- otherwise adsorbate-free GaSb(110) surface, reaction PH3(g) + CH3* → PH2* + CH4(g) (exchange with a surface group; the molecule's H atom bonds to the surface group's C atom, and the rest of the molecule stays on the surface) at a surface Ga atom, neighbouring Sb site occupied by H, cell area 1.58 nm²: r2SCAN+rVV10 TS distance between the H and C atoms that become bonded 1.42 Å, d(P–H) at the TS (bond cleaved) 1.78 Å, d(Ga–C) at the TS (bond cleaved) 2.19 Å, lower bound on the TS imaginary frequency 1247 cm⁻¹